Simulation summary

Formula & Case & Method & Remark & Result \\
\hline
aqueous cleavage of the Si-N bond of Si(NH2)2(OH)-NHSiH3 (a cluster model of silicon nitride) by water (helped by NH4⁺) & associative alternative to the lowest reaction path identified, at 1 M etchant with 3 more explicit waters & ωB97M-V/C-PCM//B3LYP-D4 & this method missed its lab check; a structure keeps a stray imaginary mode; ωB97M-V's Si-N barriers are far below those from measured etch rates & Gibbs energy barrier at 25 °C (largest rise from the reactants or any minimum reached first) 49.1 kJ/mol \\
the aqueous cleavage of the Si-O bond of Si(CH(CH3)2)(OH)2-OSiH3 (a cluster model of a low-k film or a silane's monolayer) by HF with H3O⁺ & 3 further explicit waters, etchant at 1 mol/L, its parts already together, a second alternative to the lowest path found, associative path & LC-ωPBE-D3(BJ)/SMD//B3LYP-D4 & this method missed its lab check; a structure keeps a stray imaginary mode & Gibbs energy barrier at 25 °C (largest rise from the reactants or any minimum reached first) 79.4 kJ/mol \\
the aqueous cleavage of the Y-O bond of YCl2(H2O)-OY(OH)2(H2O) (a cluster model of Y2O3) by HF & 3 further explicit waters, etchant at 1 mol/L, an alternative to the lowest path found, a path on which the metal first binds the new group & ωB97M-V/SMD//B3LYP-D4 & this method missed its lab check; the metal has fewer neighbors than in many solids, so may react far more easily than its film; the metal may hold too few waters; ωB97M-V's barriers on metals are below measured ones; forms with a further bridge, which can be much lower, were left out & Gibbs energy barrier at 25 °C (largest rise from the reactants or any minimum reached first) 51.3 kJ/mol \\
aqueous Zr(OH)$_3$-OZr(OH)$_3$ + H$_2$PO$_4$⁻ reaction (Zr–O cleavage, ZrO$_2$ cluster model) & 3 addl. explicit H2O, 1 M etchant, alt. path (not lowest found), ligand association at the metal first & ωB97M-V/C-PCM//B3LYP-D4 & this method missed its lab check; the metal has fewer neighbors than in many solids, so may react far more easily than its film; the metal may hold too few waters; ωB97M-V's barriers on metals are below measured ones; forms with a further bridge, which can be much lower, were left out & Gibbs energy barrier at 25 °C (largest rise from the reactants or any minimum reached first) 76.7 kJ/mol \\
aqueous Ge-Si oxidation by CH3CO3H (SiGe cluster model: GeF$_3$-SiH$_3$) & with 3 extra water molecules treated explicitly, 1 mol L⁻¹ etchant, oxidation via a multistep mechanism & PBE0-D3(BJ)/SMD//B3LYP-D4 & this method missed its lab check; ωB97M-V's barriers for Ge and SiGe are far above those from measured etch rates & Gibbs energy barrier at 25 °C (largest rise from the reactants or any minimum reached first) 53.7 kJ/mol; log10 of the Eyring rate per bond in s⁻¹ (25 °C, 1 mol/L of etchant) 3.4 \\
aqueous cleavage of the Zn-O bond of Zn(OH)(H2O)2-OIn(OH)2(H2O) (a cluster model of an oxide of In, Ga, Zn or Sn, such as IGZO or ITO) by acid hydrolysis with H3O⁺ & hydrolysis in 1 M etchant with 3 extra explicit solvent waters & ωB97M-V/C-PCM//B3LYP-D4 & this method missed its lab check; the metal has fewer neighbors than in many solids, so may react far more easily than its film; the metal may hold too few waters; ωB97M-V's barriers on metals are below measured ones; forms with a further bridge, which can be much lower, were left out & Gibbs energy barrier at 25 °C (largest rise from the reactants or any minimum reached first) 34.3 kJ/mol; log10 of the Eyring rate per bond in s⁻¹ (25 °C, 1 mol/L of etchant) 6.8 \\
aqueous cleavage of the Si-O bond of Si(CH3)3-OSiH3 (a cluster model of a low-k organosilicate) by acetic acid & 3 added explicit waters, c(etchant) = 1 mol/L, along the associative path & LC-ωPBE-D3(BJ)/SMD//B3LYP-D4 & this method missed its lab check & Gibbs energy barrier at 25 °C (largest rise from the reactants or any minimum reached first) 118.6 kJ/mol; log10 of the Eyring rate per bond in s⁻¹ (25 °C, 1 mol/L of etchant) -8.0 \\
H$_2$O$_2$-induced oxidation in water of the Si–Ge linkage in a Si(GeH$_3$)$_2$(OH)–GeH$_3$ cluster representing SiGe & with 3 extra water molecules treated explicitly, 1 mol L⁻¹ etchant, oxidation via a multistep mechanism & LC-ωPBE-D3(BJ)/SMD//B3LYP-D4 & this method missed its lab check; ωB97M-V's barriers for Ge and SiGe are far above those from measured etch rates & Gibbs energy barrier at 25 °C (largest rise from the reactants or any minimum reached first) 110.1 kJ/mol; log10 of the Eyring rate per bond in s⁻¹ (25 °C, 1 mol/L of etchant) -6.5 \\